Simulation summary

We ran RPBE//rev-vdW-DF2 on SiF2(CH3)2(a) → SiF(CH3)2(a) + F(a) on the Ru(0001) facet (remark: DFT didn't follow the whole path) and found that its transition-state level on the energy profile, with the gas-phase reactant as zero is 1.53 eV.
When the surface reaction MoCl5_ads → MoCl4_ads + Cl_ads on Mo(110) with 10.7 × 10¹⁴ cm⁻² of preadsorbed H (1.12 nm² cell) is calculated with RPBE//rev-vdW-DF2 (remark: the saddle has no imaginary mode on a rigid slab; the layer rearranges into a higher form than its reference, and a lower one may exist), the transition-state level on the energy profile, with the gas-phase reactant as zero is -2.40 eV.